{"formula": "tetragonal MnFe2Pt", "sg": "I4/mmm", "case": "(100) face, 3.6 Å slab", "xc": "MACE-MPA-0 (machine-learned potential)", "remark": "not the ground state", "γ_surf [J/m^2]": 2.00}
{"formula": "M-type GdTaO4", "sg": "C2/c", "case": "(010) surface, 11.0 Å film", "xc": "r2SCAN", "γ_surf [J/m^2]": 1.43}
{"formula": "orthorhombic Pb4SnS3Se2", "sg": "Imm2", "case": "(010) face, 11.9 Å slab", "xc": "HSE06", "γ_surf [J/m^2]": 0.06}
{"formula": "RuNi3Al4", "sg": "P4/mmm", "case": "(110) surface, 6.2 Å film", "xc": "N12", "remark": "doubtful: it includes the strain energy of another functional's geometry", "γ_surf [J/m^2]": 2.05}
{"formula": "trigonal In3SbTe2", "sg": "P-3m1", "case": "(10-10) face, 11.2 Å slab", "xc": "r2SCAN", "γ_surf [J/m^2]": 0.42}
{"formula": "rhombohedral Cu3Al2", "sg": "R-3m", "case": "(10-11) face, 7.0 Å slab", "xc": "r2SCAN", "γ_surf [J/m^2]": 1.40}
{"formula": "trigonal Cd2ZnSe3", "sg": "P31m", "case": "(10-10) face, 6.3 Å slab", "xc": "r2SCAN", "γ_surf [J/m^2]": 0.34}
{"formula": "trigonal Ni2Cu7", "sg": "P-31m", "case": "(10-10) face, 7.5 Å slab", "xc": "r2SCAN", "γ_surf [J/m^2]": 2.13}